First-principles data

the gas-phase reaction Co(iPrCp)2 → Co(iPrCp) + iPrCp / PBE0-D3(BJ) (remark: a ground state's spin is unsure) / r_min(Co–C), leaving ligand, reactant 2.073 angstrom / largest Co-C separation between the centre and the leaving ligand in the reactant 2.134 angstrom / total Mayer-Wiberg bond order to the leaving ligand 1.22 / sum of Bader atomic charges over the leaving ligand in the reactant -0.37 e / electronic dissociation energy to frozen fragments 385 kJ/mol
elementary step SiClF* → SiF* + Cl* over the silicon-terminated (021) facet of C49-phase TiSi2 (axis convention a < c < b) / rev-vdW-DF2 / dTS(Si-Cl), breaking bond 2.47 angstrom / rigid-slab imaginary frequency at the first-order saddle point, given as a positive number 24 cm-1 / Q_ads^TS (Bader, net) -0.55 e / ZPVE correction to the forward barrier height -0.02 eV
a (001) superlattice of perovskite SrTiO3 and SrSnO3, 1 and 1 cation planes in turn, stress-free, space group P1, pseudocubic axes a ≤ b / DFT-LDA (remark: the same calculation in PBEsol on the r2SCAN+rVV10 structure missed its lab check; its symmetry isn't settled) / ion-clamped dielectric constant in the a direction 5.14 / bb component of the electronic dielectric tensor 5.16 / c-axis electronic dielectric constant 5.02
unmodified cobalt (0001), ordered monolayer of the phosphonic acid C8H19O3P (R-PO(OH)2 → RPO3H* + ½ H2, R = octyl), 3.17 molecules per nm², 1 per cell / r²SCAN+rVV10 on rev-vdW-DF2 geometries (remark: this kind of calculation missed its lab check; such changes were mostly too negative) / WF shift vs. uncoated substrate -1.15 eV
dissociative electron ionisation of an isolated GeOCl molecule giving neutral GeO, Cl⁺ and 2 outgoing electrons / CCSD(T)//ωB97X-D3(BJ) (remark: not checked against measurements) / 0 K thermochemical limit for the reaction 14.15 eV
α-quartz SiO2 in P3221, S on O's site next to interstitial H, charge +1, atom: Si with 3 O at 1.59 to 1.60 Å and 1 S at 2.19 Å, 2.2 Å from the defect / r2SCAN meta-GGA / ground-state partial charge on silicon from Bader analysis 3.13 e / Bader charge difference Δq of Si (defective minus pristine crystal) -0.10 e
CoSi2(111) without adsorbates, its outer trilayer consisting of one Co plane between two Si planes, C atom (bonded to 2 O and C) of intact adsorbed acetic acid, coverage 0.91 per nm² / r²SCAN on r²SCAN+rVV10 geometries (remark: at best metastable, as a reacted form is lower) / initial-state Bader charge of C (no core hole) 1.57 e / Q_Bader of C (final state, incl. core-hole charge) 0.31 e / gain in QTAIM electron population of the adsorbate due to the core hole (exaggerates the charge transfer) 1.07
decomposition of surface-bound SiHF to surface-bound SiH and fluorine adatom on Rh(211) / r²SCAN+rVV10//rev-vdW-DF2 (remark: not checked against measurements; the slab's lower magnetic state isn't used) / ΔrE for separately adsorbed species 0.19 eV